r2SCAN on HSE06 geometries gives the Pd_Al defect in α-Al2O3 (space group R-3c) (charge 0, spin 1/2, about C1 symmetry, nucleus: O with 3 Al at 1.87 to 2.02 Å and 1 Pd at 2.01 Å, 2.01 Å from the atom with the most spin, mean of 3 alike) a quadrupole coupling eQVzz/h of ¹⁷O of -4.25 MHz and a net spin on the atom (in its Voronoi cell) of 0.019 electrons.

DFT-HSE06 predicts that a nearest-neighbor P_Si–H_i pair in hafnon (HfSiO4) (charge -1, spin 1/2, about C1 symmetry, nucleus: O with 1 Si at 1.63 Å and 2 Hf at 2.12 to 2.27 Å, 3.17 Å from the atom with the most spin) (remark: this charge is never the stable one; the sign means little, as η is near 1) has a quadrupole coupling eQVzz/h of ¹⁷O of -2.76 MHz and a field-gradient asymmetry η of 0.94.

PBEsol on HSE06 geometries gives a nearest-neighbor Al_Hf–Lu_Hf pair in baddeleyite-type HfO2 (charge -1, spin 1/2, about C1 symmetry, nucleus: O with 3 Hf at 2.04 to 2.13 Å, 4.92 Å from the atom with the most spin) (remark: this charge is never the stable one; the sign means little, as η is near 1) a quadrupole coupling eQVzz/h of ¹⁷O of -0.41 MHz.